Computed values

## monoclinic Ge3SSeTe (space group #8), neutral Ge_{Se} defect, 24-atom cell
GGA-PBEsol results
mean outward relaxation of the nearest neighbours around the defect: -0.124 Å
maximum atomic displacement in the host lattice: 0.182 Å

## CuNbO3 (space group R-3c)
GGA-PBEsol results
enthalpy of formation: -1.95 eV atom⁻¹

## (101)-oriented tetragonal YBa2Cu3O6 surface, 11.1 Å film
GGA-PBE results
average distance from each atom to its closest neighbor: 2.030 Å
film thickness measured between the outermost atomic centers: 10.53 Å
smallest interatomic separation: 1.743 Å

## MoSTe, sheet
LDA (VWN) results
harmonic average of the effective mass of holes over crystal directions: 6.528 mₑ